According to HSE06 on r2SCAN geometries, an In atom (bonded to 6 O; 3.41 Å from the defect) at an O vacancy (charge 0; the missing O was bonded to 1 In, 1 Ga and 2 Zn; nearest metals Zn at 1.7 Å, Zn at 1.7 Å, Ga at 1.7 Å, In at 2.4 Å and In at 3.4 Å) in non-crystalline InGaZnO$_4$ formed by cooling at 270 kelvin per picosecond (remark: such values missed their lab check, which had only other elements; a learned potential made the glass; includes a lasting rearrangement of the glass) has a quadrupole coupling C_Q of ¹¹⁵In of -207 MHz.